Calculated properties

[GLLB-SC] SrGeS2 [R-3m]: computed bandgap = 2.9 eV
[PBEsol] SrHfV2O8 [C2/m], +1.5% uniaxial strain along [001], other dimensions held: computed bandgap = 3.0 eV